Calculated properties

DFT-LDA run on rutile-type zirconium oxide, N substitutional on O (N_O), on 1 of 16 sublattice sites (remark: doubtful: it includes the strain energy of another functional's geometry) finished: energy of substitution = 5.3 eV
MACE-MPA-0 (machine-learned potential) run on HfZrNbN₃ (C2), O substitutional on N (O_N) (site 1 of 3), on 1 of 15 sublattice sites finished: energy of substitution = -1.6 eV
PET-OMat-S (machine-learned potential) run on SnMoSe₄ (P6̄m2), P substitutional on Se (P_Se) (next to 3 Mo), on 1 of 16 sublattice sites (remark: doubtful: it includes the strain energy of another functional's geometry) finished: energy of substitution = 1.2 eV
DFT (PBEsol) run on Ge3Si2 (Cm), Sn substituting for Ge (site 6 of 6), 1 in 18 finished: energy of substitution = 0.4 eV
SevenNet-l3i5 (machine-learned potential) run on zinc germanium dinitride (R3m), Si substitutional on N (Si_N) (next to 1 Ge and 3 Zn), ε_biaxial = -0.8%, strain plane (0001) in the ordered-cell basis, doping level 1/14 finished: energy of substitution = 3.5 eV
MACE-MPA-0 (machine-learned potential) run on ordered GaP₀.₅Sb₀.₅ (P3m1), Sn substitutional on Sb (Sn_Sb), on 1 of 9 sublattice sites finished: energy of substitution = 0.6 eV
vdW-DF2 run on MgZnTe2 (R3m), Al substituting for Zn (site 1 of 2), 1 in 8 (remark: doubtful: it includes the strain energy of another functional's geometry) finished: energy of substitution = 0.6 eV
r2SCAN+D4 run on InAl₂N₃ (P3m1), Ga substitutional on Al (Ga_Al) (site 2 of 4), on 1 of 12 sublattice sites (remark: doubtful: it includes the strain energy of another functional's geometry) finished: energy of substitution = 1.9 eV
AM05 run on niobium monophosphide (I4₁md), Hf substitutional on Nb (Hf_Nb), on 1 of 18 sublattice sites (remark: doubtful: it includes the strain energy of another functional's geometry) finished: energy of substitution = -0.1 eV
DFT (PBE) run on YSc₂InN₄ (I4̄m2), Se substitutional on N (Se_N) (next to 1 In, 3 Sc and 2 Y), on 1 of 16 sublattice sites finished: energy of substitution = 2.6 eV
DFT (PBE) run on L12 Ag₃In, Ge substitutional on In (Ge_In), on 1 of 8 sublattice sites finished: energy of substitution = 0.5 eV
PBE+D3(BJ) run on Sn₃S₅Se (P3m1), Bi substitutional on Se (Bi_Se), on 1 of 4 sublattice sites (remark: doubtful) finished: energy of substitution = 1.3 eV
PET-OMat-S (machine-learned potential) run on MgAgAs-type hafnium nickel stannide, Sb substitutional on Sn (Sb_Sn), on 1 of 8 sublattice sites finished: energy of substitution = -0.1 eV
r2SCAN+rVV10 run on YScInN3 (Imm2), Ti substituting for In, 1 in 9 finished: energy of substitution = -3.1 eV
DFT (PBE) run on Sn₂Si₃CGe₄ (Imm2), In substitutional on Si (In_Si) (site 3 of 3), on 1 of 9 sublattice sites finished: energy of substitution = 0.5 eV
DFT (PBE) run on hcp gold (P6₃/mmc), substitutional In dopant (In_Au), on 1 of 36 sublattice sites finished: energy of substitution = -0.4 eV
DFT-LDA run on MoVSeTe₃ (P3m1), Br substitutional on Te (Br_Te) (site 1 of 3), on 1 of 12 sublattice sites (remark: doubtful: it includes the strain energy of another functional's geometry) finished: energy of substitution = -0.3 eV
optB88-vdW run on CdI2-type platinum(IV) selenide, S substitutional on Se (S_Se), on 1 of 18 sublattice sites (remark: doubtful: it includes the strain energy of another functional's geometry) finished: energy of substitution = -0.2 eV
SevenNet-l3i5 (machine-learned potential) run on AgNiAl (I4mm), Co substituting for Ni, 1 in 9 finished: energy of substitution = 0.4 eV
SevenNet-0 (machine-learned potential) run on InCu₃O₂ (R3̄m), Cl substitutional on O (Cl_O), on 1 of 8 sublattice sites finished: energy of substitution = 1.5 eV
DFT (PBEsol) run on boron monophosphide (I4̄m2), Be substitutional on B (Be_B), biaxial ε_∥ = +1.5% on (001), doping level 1/16 (remark: doubtful: it includes the strain energy of another functional's geometry) finished: energy of substitution = 1.0 eV
DFT (PBEsol) run on fcc cobalt metal, substitutional Mn dopant (Mn_Co), on 1 of 27 sublattice sites finished: energy of substitution = 0.4 eV
PET-MAD-S 1.6 (machine-learned potential) run on Al2NP (R-3m), Si substituting for N, 1 in 7 finished: energy of substitution = 3.6 eV
DFT-LDA run on 1T-zirconium(IV) telluride (P3̄m1), Cl substitutional on Te (Cl_Te), on 1 of 18 sublattice sites (remark: doubtful: it includes the strain energy of another functional's geometry) finished: energy of substitution = -1.4 eV
DFT (PBE) run on TaV₄Cr (F4̄3m), Zr substitutional on Ta (Zr_Ta), on 1 of 4 sublattice sites finished: energy of substitution = 0.6 eV
DFT (PBE) run on magnesium germanium diphosphide (Pna2₁), Si substitutional on Ge (Si_Ge), on 1 of 8 sublattice sites finished: energy of substitution = -0.4 eV
PBE+D3(BJ) run on PbSiC2 (P-4m2), Ge substituting for Si, 1 in 8 (remark: doubtful: it includes the strain energy of another functional's geometry) finished: energy of substitution = 1.1 eV
DFT-LDA run on ordered W₀.₅Mo₀.₅Te₂ (P6̄m2), Bi substitutional on W (Bi_W), biaxial ε_∥ = -1.6% on (0001), doping level 1/4 (remark: doubtful: it includes the strain energy of another functional's geometry) finished: energy of substitution = 2.9 eV
DFT-LDA run on Mg2Zn4S3Se3 (P3m1), Cu substituting for Zn (site 2 of 4), 1 in 12 (remark: doubtful: it includes the strain energy of another functional's geometry) finished: energy of substitution = 1.8 eV
DFT (PBEsol) run on MoAg (P2₁/m), Nb substitutional on Mo (Nb_Mo), on 1 of 16 sublattice sites finished: energy of substitution = -0.4 eV
SevenNet-0 (machine-learned potential) run on lutetium nickel borocarbide (I4/mmm), Mn substitutional on Ni (Mn_Ni), on 1 of 10 sublattice sites finished: energy of substitution = 0.3 eV
PBE+D3(BJ) run on zinc-blende InSb (F-43m), Sn substituting for In, 1 in 16 (remark: doubtful: it includes the strain energy of another functional's geometry) finished: energy of substitution = 0.4 eV